Computed values

Q: What does r²SCAN+rVV10 give for HfCl4 on hydroxylated rutile SnO2 (110) with 4.7 on-top OH and 4.7 bridging OH groups per nm² (coverage 0.78 per nm², intact)?
A: The shortest Hf_ads–O_surf bond distance is 2.19 Å, the min. d(H···Cl), H-bond with surface O-H as the donor is 2.04 Å and the largest adsorption-induced change in Hf-Cl bond length is 0.210 Å.

Task: estimate the vdW-DF2 result for HfCl4 on p(2×1)-O/Mo(110), 0.5 ML O in threefold hollows (coverage 0.89 per nm², intact) (remark: at best metastable, as a reacted form is lower in r2SCAN+rVV10).
Answer: shortest Hf_ads–O_surf bond distance 2.23 Å

Q: What does vdW-DF2 give for HfCl4/(2×2)-O/Ir(111) with a quarter monolayer of fcc-site O (coverage 0.98 per nm², intact)?
A: The shortest Hf_ads–O_surf bond distance is 2.14 Å.

Task: estimate the r²SCAN+rVV10 result for HfF4 on TiN(111) with the next N layer replaced by a full layer of O (coverage 1.08 per nm², intact) (remark: partly dissociated, with a bond stretched by over 18%; an idealized termination; at best metastable, as a reacted form is lower in r2SCAN+rVV10; a bond of the surface opens).
Answer: shortest Hf_ads–O_surf bond distance 2.07 Å, shortest F_ads–Ti_surf bond distance 1.87 Å and largest adsorption-induced change in Hf-F bond length 0.439 Å